Calculated properties

| formula | space group | case | functional | remark | result |
|---|---|---|---|---|---|
| hydroxylated α-Al<sub>2</sub>O<sub>3</sub>(0001) surface with 15.3 nm⁻² of bridging OH | - | reaction O-H* + O-In(OH)2* → (O)2In(OH)* + H2O (condensation; following O-H* + InMe3 → O-InMe2* + CH4 and then O-InMe2* + H2O → O-InMe(OH)* + CH4 and then O-InMe(OH)* + H2O → O-In(OH)2* + CH4; the grafted In is bonded to one O and two OH of the surface), 1.37 nm² cell | r²SCAN+rVV10 | - | saddle-point distance R(H···O) of the bond formed in the reaction 1.15 angstrom; saddle-point distance R(O···H) of the bond broken in the reaction 1.30 angstrom; saddle-point distance R(In···O) of the bond broken in the reaction 2.26 angstrom; saddle-point imaginary-mode frequency (lower bound) 575 cm^-1 |
| a shorted capacitor of polar (Pca21) Hf0.5Zr0.5O2 (001) between Mo(110) electrodes | - | 8 cation planes thick, ordered alloy, bcc Mo strained to fit the film, abrupt single-domain model, polarization counted from cubic fluorite, with Al in place of the metal of the electrode's first plane at its top interface, at the bottom electrode | PBEsol on r²SCAN+rVV10 geometries | the same calculation in r2SCAN+rVV10 missed its lab check; an electrode reconstructed; includes any change in the interface's bonding | Δφ<sub>Bn</sub> on switching P from pointing toward the electrode to pointing away from it -0.02 eV |
| CoSi<sub>2</sub>(597) slab | - | fluorite structure, unreconstructed, terrace ending in a whole Si-Co-Si layer, vicinal to (111), lowest-energy edge termination in PBEsol at midway chemical potentials, whose least coordinated atom is Si with 5 neighbours, with 1 more Si atom per period than the crystal and its terraces would have | r²SCAN+rVV10 on rescaled PBEsol geometries | not checked against measurements | workfunction 5.2 eV |
| bare Ge(100), with buckled dimers (p(2×2)) | - | O atom (bonded to C, and to Ge of the surface) of intact adsorbed acetone, coverage 0.78 per nm² | r²SCAN+rVV10 | - | internuclear distance of the oxygen-carbon bond 1.42 angstrom; distance from adsorbate O to the bonded surface Ge atom 1.85 angstrom; perpendicular height above the outermost heavy atom of the adsorbate-free substrate 1.2 angstrom |
| gaseous TaF4(NiPr2) | - | name: (diisopropylamido)tetrafluorotantalum | binary-encounter-Bethe (BEB) theory on Hartree-Fock orbitals with an ωB97M-V threshold | not checked against measurements | Maxwellian-averaged ionization rate coefficient at an electron temperature of 2 eV 2.1e-16 m³/s; Maxwellian-averaged ionization rate coefficient at an electron temperature of 3 eV 2.1e-15 m³/s; Maxwellian-averaged ionization rate coefficient at an electron temperature of 5 eV 1.8e-14 m³/s; Maxwellian-averaged ionization rate coefficient at an electron temperature of 10 eV 1.2e-13 m³/s |
| tetragonal Hf<sub>0.5</sub>Zr<sub>0.5</sub>O<sub>2</sub>:Y,P (P42/nmc, 6.25% Y and 6.25% P relative to all cations) | - | stress-free, one quasi-random Hf14Zr14Y2P2O64 cell | r²SCAN+rVV10 | this method missed its lab check; the tetragonal cell is distorted, and is tetragonal only on average; linear only in small fields | mean static dielectric constant at fixed strain 39.3; smallest principal component of the clamped static dielectric tensor 23.7; intermediate principal component of the static permittivity tensor (clamped) 37.5; maximum principal value of the clamped static dielectric tensor (constant strain) 56.6 |
| α-cristobalite SiO2(101) with 4.9 single silanols per nm² | - | surface O atom (bonded to H and Si, and to Al of the adsorbate; donating an H bond to O; 0.1 Å below the adsorbate-free surface's top heavy atom) beside intact adsorbed AlI3, coverage 0.61 per nm² | r²SCAN+rVV10 | - | internuclear distance of the oxygen-hydrogen bond 0.99 angstrom; internuclear distance of the oxygen-silicon bond 1.70 angstrom; surface–adsorbate O–Al bond length 1.86 angstrom; length of the hydrogen bond donated to oxygen, measured between H and the acceptor 1.87 angstrom |
| (111) face of bare rhodium | - | ordered monolayer of the thiol C6H5F9S (R-SH → RS* + ½ H2, R = 1H,1H,2H,2H-perfluorohexyl), 3.22 molecules per nm², 2 per cell | optB88-vdW on rev-vdW-DF2 geometries | not checked against measurements | ΔE<sub>rxn</sub> per molecule (vs uncoated surface + gas, negative if favourable) -2.63 eV |
| oxidative addition reaction Pt(CH<sub>3</sub>)<sub>2</sub>(CO) + H<sub>2</sub>O → PtH(CH<sub>3</sub>)<sub>2</sub>(OH)(CO) in the gas phase | - | - | CCSD(T)//ωB97X-D3(BJ) | the same calculation in ωB97M-V missed its lab check on transition metals' reaction enthalpies; a species has a lower, rearranged form | 298 K reaction enthalpy 38.7 kJ mol⁻¹ |
| (0001) face of bare rhenium | - | ordered monolayer of the phosphonic acid C4H11O3P (R-PO(OH)2 → RPO3H* + ½ H2, R = butyl), 4.36 molecules per nm², 2 per cell | BEEF-vdW on rev-vdW-DF2 geometries | this kind of calculation missed its lab check; such changes were mostly too negative | work function shift ΔΦ on coating -2.45 eV |
| GaAs | No. 216 | substitutional Cd on the Ga site at the Ga-core 90° Shockley partial, Burgers vector 1/6⟨112⟩, line along ⟨110⟩, glide plane (111), core structure: glide set, with the double-period reconstruction, one defect per 16.0 Å of line | r²SCAN | not checked against measurements; includes the potential of a charged line, which depends on the cell | charge transition level ε(+1/-1) at the dislocation core, relative to the bulk VBM 0.53 eV |
| amorphous InGaO_x (In/Ga = 3/1) | - | O atom (bonded to 3 In; to 4 In without the defect; 3.12 Å from the defect) at an O vacancy with one H 3.2 Å away (charge -1; as H on metal; the missing O was bonded to 4 In; the metals nearest to the vacant site are In at 1.8 Å, In at 1.8 Å, In at 2.4 Å, In at 3.8 Å and In at 3.8 Å) | r²SCAN | such values missed their lab check; a learned potential made the glass; metals trap two of the electrons, and in HSE06 such forms are almost never as stable as charge +1; the sign means little, as η is near 1 | ¹⁷O QCC (C_Q) -4.30 MHz; electric field gradient asymmetry parameter 0.95 |
| diamond cubic Si | No. 227 | substitutional Se dopant paired with a substitutional Te dopant, charge +1, spin 1/2, about C3v symmetry, nucleus: Se with 3 Si at 2.41 to 2.42 Å, part of the defect, 2.41 Å from the atom with the most spin | r²SCAN on HSE06 geometries | probably depends on the cell's size; sensitive to the k-mesh; the isotropic part lacks core polarization; in a test radical the isotropic part was over 25% off the all-electron value | ⁷⁷Se isotropic hyperfine constant a<sub>iso</sub> 802 MHz; anisotropic ⁷⁷Se hyperfine coupling constant b (A∥ = a + 2b) 17.6 MHz |
| gaseous MoCl3(OiPr) | - | name: trichloro(isopropoxo)molybdenum | binary-encounter-Bethe (BEB) theory on G0W0 levels//ωB97X-D3(BJ) | not checked against measurements | total electron ionization cross section at 10 eV 0.200 Å²; total electron ionization cross section at 12 eV 0.650 Å²; total electron ionization cross section at 15 eV 3.45 Å²; total electron ionization cross section at 20 eV 9.33 Å²; total electron ionization cross section at 30 eV 17.4 Å²; total electron ionization cross section at 50 eV 23.9 Å² |
| second transition state in the aqueous cleavage of the Si-Si bond of SiH(SiH3)(OH)-SiH3 (a cluster model of silicon) by HF with H3O⁺ | - | 3 further explicit waters, etchant at 1 mol/L, its parts already together, associative path; at this point: H transfer | ωB97M-V/SMD//B3LYP-D4 | - | Si-Si Wiberg bond order (bond to the leaving group) 0.96; IAO charge on the central Si atom 0.76 e; intrinsic atomic orbital (IAO) charge of the departing silicon 0.35 e |
| ZrHCl<sub>3</sub> at Al-terminated ZrAl<sub>3</sub>(110) (D0₂₃ phase) | - | - | optB88-vdW//rev-vdW-DF2 | the same calculation in rev-vdW-DF2 missed its lab check | formation energy w.r.t. Zr(s) + HCl(g) + H<sub>2</sub>(g) -6.67 eV |